We ran PBEsol on a thin film exposing the (100) face of CaCo$_{2}$Si$_{2}$ (approximately 10 Å thick, with Pd on the outermost Co sites) and found that its electronic density of states near the Fermi level (within about 0.2 eV) is 0.620 states/eV per atom.

When the (100) facet of Ta$_{2}$Pd (space group No. 69) (12.7 Å thin film) is calculated with PBEsol, the vacuum work function is 4.09 eV.

We ran HSEsol on YIrZn (space group No. 63) and found that its electronic density of states near the Fermi level (within about 0.2 eV) is 0.399 states/eV per atom.

When a neutral missing silicon atom in Zn$_{2}$GeSiN$_{4}$ (space group No. 121) (40-atom supercell) is calculated with r2SCAN (remark: doubtful), the theoretical widest DOS gap near the Fermi level E$_{F}$ is 1.296 eV.

We ran HSE06 on Zn$_{5}$SSe$_{2}$Te$_{2}$ (space group No. 119) and found that its unit-cell parameter a is 4.134 Å, its c lattice constant is 28.90 Å, its density ρ is 5.193 g/cm³, its average nearest-neighbor distance is 2.503 Å and its shortest interatomic distance is 2.407 Å.

When BeO (space group No. 176) is calculated with revPBE0, the theoretical widest DOS gap near the Fermi level E$_{F}$ is 9.178 eV and the theoretical E$_{gap}$ (HOMO-LUMO) is 9.178 eV. Experimentally, BeO (P63mc) has a band gap of 10.6 eV.

We ran PET-MAD-S 1.6 (machine-learned potential) on Zn$_{7}$Al (space group No. 139) and found that its elastic constant C$_{44}$ is 3.40 GPa and its Poisson's ratio ν$_{H}$ in the Hill approximation is 0.414.

We ran LDA on the (010) facet of Sr$_{2}$GeNAs (space group No. 11) (7.9 Å thin film) (remark: doubtful: it includes the strain energy of another functional's geometry) and found that its E$_{surf}$ is 0.74 J m⁻².

When Sc3NiIn2 (space group P4/mmm) is calculated with optB88-vdW (remark: doubtful: a missing or small moment may come from starting with too little spin, or none), the maximum local spin moment is 0.011 μ_B.

When a 2D sheet of Te$_{2}$SeO$_{7}$ (space group No. 31) (1-layer) is calculated with HSE06+D3(BJ), the theoretical E$_{g}$^dir is 4.831 eV and the harmonic mean of the directional hole effective masses is 1.509 mₑ.

We ran r2SCAN on A15 Nb$_{3}$Pb (space group No. 223) and found that its density ρ is 10.53 g/cm³, its average nearest-neighbor distance is 2.754 Å, its unit-cell parameter a is 5.351 Å and its average distance d$_{avg}$ from Pb to the 12 nearest atoms is 2.991 Å. Experimentally, it has a = 5.27 Å (Cr3Si type).

When molybdenum on the vanadium site in VCrB$_{2}$ (space group No. 38) (1 of 7 replaced) is calculated with r2SCAN, the electronic density of states near the Fermi level (within about 0.4 eV) is 0.510 states/eV per atom.

We ran r2SCAN on Fe$_{4}$Rh$_{5}$Zn (space group No. 123) and found that its unit-cell parameter a is 2.995 Å, its c lattice constant is 14.93 Å, its density ρ is 9.964 g/cm³, its average nearest-neighbor distance is 2.574 Å and its shortest interatomic distance is 2.546 Å.

We ran r2SCAN+D3(BJ) on a neutral yttrium-on-antimony antisite in K$_{2}$YSbS$_{4}$ (space group No. 10) (32-atom supercell) and found that its theoretical widest DOS gap near the Fermi level E$_{F}$ is 2.321 eV and its theoretical E$_{gap}$ (HOMO-LUMO) is 2.321 eV.

We ran PBEsol on V7Rh (space group I4/mmm) and found that its incompressibility is 218 GPa.

When Na$_{2}$H$_{2}$Ni$_{3}$P$_{2}$O$_{10}$ (space group No. 2) is calculated with r2SCAN, the maximum local spin moment is 1.689 μ_B.

When a 2D sheet of WMoSSe$_{3}$ (space group No. 26) (2 ML) is calculated with HSE12+SOC (remark: doubtful), the electron affinity is 4.03 eV.

When the (100) facet of Ba$_{3}$GeO (space group No. 62) (3.8 Å thin film) is calculated with PBEsol, the ionization potential is 2.25 eV.

We ran r2SCAN+D3(BJ) on the (11-20) surface of NaIBr2 (space group P63/mmc) (4.6 Å film) and found that its electron affinity is 4.45 eV.

When La substituting for Y in Y2MnS4 (space group I41/amd) (1 in 8) is calculated with r2SCAN, the unit-cell parameter a is 7.887 Å, the c lattice constant is 11.15 Å, the average distance from the dopant site to its 6 nearest neighbors is 2.859 Å and the relative change in volume per atom is 1.686 %.

When the (010) facet of AgSnCrSe$_{3}$ (space group No. 63) (7.2 Å thin film) is calculated with r2SCAN, the maximum local spin moment is 3.058 μ_B.

When a neutral As vacancy (site 4 of 5) in Ga3Al3NAs5 (space group Pm) (24-atom cell) is calculated with r2SCAN, the average outward movement of the atoms coordinating the defect site is -0.259 Å and the maximum atomic displacement in the host lattice is 0.557 Å.

When substitutional indium in Au (space group No. 225) (1 of 27 replaced) is calculated with HSE12 (remark: doubtful), the electronic density of states near the Fermi level (within about 0.4 eV) is 0.184 states/eV per atom.

When ScZr3O (space group Pm-3m) is calculated with AM05, the electronic density of states near the Fermi level (within about 0.4 eV) is 0.967 states/eV per atom.